DFT results

[HSE06 hybrid DFT] 4H-SiC, nitrogen at an interstitial site (N_i), 4H polytype, charge 0, spin 1/2, about Cs symmetry: total net spin on carbon atoms = 0.81 electrons, total net spin on nitrogen atoms = 0.07 electrons, total net spin on silicon atoms = 0.11 electrons